Computed values

DFT (r2SCAN) predicts that the Ti-N pair (Ti on Mo's site and interstitial N) in Mo (space group Im$\bar{3}$m) (supercell of 108 sites, pair distance 3.52 Å, 2 shared host neighbours, N with 6 neighbouring Mo) has a shortest N-Mo distance of 1.94 Å.